Simulation summary

formula, space group, case, method, remark, result, observed
W2CoNi, P4/mmm, cell parameters taken from Fe2CoNi, DFT-PBE, doubtful, mean Fermi velocity 2.763 10⁵ m/s, -
ZrBr, R-3m, -, PBE+D2, -, mean Fermi velocity 1.942 10⁵ m/s, -
In2NSb, R3m, -, DFT-PBE, doubtful, "mean Fermi velocity 4.901 10⁵ m/s; Drude plasma energy (along c) 2.605 eV; resistivity times mean free path, ρλ (along c) 37.22 10⁻¹⁶ Ω m²", -
L12 PdAu3, Pm-3m, -, DFT-PBE, doubtful, mean Fermi velocity 9.215 10⁵ m/s, -
NaAuCl2, P4/mmm, cell parameters taken from NaAgCl2, DFT-PBE, -, mean Fermi velocity 3.497 10⁵ m/s, -
BiSb, Fm-3m, -, DFT-PBE, -, mean Fermi velocity 7.270 10⁵ m/s, -
In2NAs, R3m, under biaxial strain of -1.5% in the (11-20) plane, optB88-vdW, doubtful, mean Fermi velocity 3.622 10⁵ m/s, -
AuInS2, P3m1, -, DFT (LDA), doubtful, mean Fermi velocity 3.821 10⁵ m/s, -
HfZrN2, P-6m2, -3% biaxial strain in the (11-20) plane, DFT-PBE, doubtful, mean Fermi velocity 4.851 10⁵ m/s; energy relative to the unstrained cell 39.94 meV/atom, -
NiCu, P-6m2, -, rSCAN, -, mean Fermi velocity 3.643 10⁵ m/s, -
AgTl, P4/mmm, cell parameters taken from AgCd, RPBE, doubtful, mean Fermi velocity 11.76 10⁵ m/s, -
InSb, P4/mmm, -, DFT-r2SCAN, doubtful, mean Fermi velocity 9.295 10⁵ m/s, -
TiMoN2, P-3m1, -, DFT-PBEsol, -, mean Fermi velocity 3.509 10⁵ m/s, -
simple cubic Sn, -, -, DFT-PBEsol, -, mean Fermi velocity 13.34 10⁵ m/s, -
Al3Co, Pm-3m, -, DFT-PBEsol, doubtful, mean Fermi velocity 5.517 10⁵ m/s, -
TiTaRu2, Fm-3m, -, DFT-PBE, -, mean Fermi velocity 3.352 10⁵ m/s; shear modulus (Hill average) 73.88 GPa; Young's modulus (Hill average) 200.6 GPa; elastic constant C11 311.1 GPa; elastic constant C12 196.4 GPa; elastic constant C44 87.51 GPa, -
Mo2RhPt, Pmm2, under biaxial strain of +1.6% in the (100) plane, DFT-PBEsol, doubtful, mean Fermi velocity 4.080 10⁵ m/s, -
ordered In0.5Ga0.5As, R-3m, -, DFT-r2SCAN, doubtful, mean Fermi velocity 7.606 10⁵ m/s, -
BaAs2, P6/mmm, cell parameters taken from BaSi2, DFT-PBEsol, doubtful, mean Fermi velocity 7.099 10⁵ m/s, -
Ag2CuSn, P3m1, at 5 GPa, DFT-PBEsol, -, mean Fermi velocity 9.498 10⁵ m/s, -
YbSi, Cmcm, under biaxial strain of +2% in the (100) plane, DFT-r2SCAN, doubtful, mean Fermi velocity 4.276 10⁵ m/s, -
L12 CuPt3, Pm-3m, +1.2% shear strain between [110] and [001], DFT-PBEsol, doubtful, mean Fermi velocity 4.031 10⁵ m/s, -
ordered Zr0.5Ti0.5Si, Cmmm, -, DFT-PBE, doubtful, mean Fermi velocity 3.673 10⁵ m/s, -
CuGaO2, P3m1, -, DFT-PBE, -, mean Fermi velocity 1.439 10⁵ m/s; spin polarisation near the Fermi level -27.34 %; largest spin moment on one atom 0.144 μB, -
CuScO2, P3m1, cell parameters taken from CuGaO2, DFT-PBE, -, mean Fermi velocity 1.476 10⁵ m/s, -
Nb2CuAl, Pmmm, -, DFT (LDA), doubtful, mean Fermi velocity 3.488 10⁵ m/s, -
NiSe, P42/mmc, [001] axis strained uniaxially by +1.5%, r2SCAN+SOC, -, mean Fermi velocity 1.496 10⁵ m/s, -
ordered In0.5Ga0.5Bi, P-4m2, -, vdW-DF-cx, -, mean Fermi velocity 6.377 10⁵ m/s, -
ordered Rb0.5Li0.5Au, P4/mmm, under an applied pressure of 8 GPa, PBE+D3(BJ), doubtful, mean Fermi velocity 5.432 10⁵ m/s, -
FeTe, P63/mmc, -, DFT-PBE, not the ground state; doubtful, mean Fermi velocity 1.351 10⁵ m/s; largest spin moment on one atom 2.420 μB, "FeTe (P4/nmm): ordered moment 2.3 μB (for Fe, approximate)"
L12 Ni3Pd, -, spin-paired calculation, DFT-r2SCAN, -, mean Fermi velocity 1.705 10⁵ m/s; energy relative to the ferromagnetic start 145.6 meV per Ni atom, -
HfMoN2, P-3m1, under biaxial strain of +2% in the (11-20) plane, DFT-PBE, doubtful, mean Fermi velocity 3.217 10⁵ m/s, -